Simulation summary

compound & space group & case & theory & energy relative to the unstrained cell [meV/atom] & mean in-plane stress, positive in tension [GPa] \\
\hline
In$_4$P$_2$AsSb & P$\bar{4}$m2, No. 115 & +1.5% (001) biaxial strain, out-of-plane dimension fixed & GGA-PBEsol & 4.710 & 1.740 \\